According to r2SCAN, copper vanadium iodide (Cu2VI5) (Pm, no. 6) (remark: the magnetic order is undecided) has a largest atomic moment of 2.56 μB, a magnetisation of 0.11 T, a size of the spin polarisation at Fermi level of 45 % and a lead of parallel spins over the best other order of 1 meV per magnetic atom. According to PBEsol, UCoGeH2 (P63/mmc, no. 194) (remark: the magnetic order is undecided) has a largest atomic moment of 1.09 μB, a magnetisation of 0.27 T, a size of the spin polarisation at Fermi level of 84 % and a lead of parallel spins over the best other order of 4 meV per magnetic atom.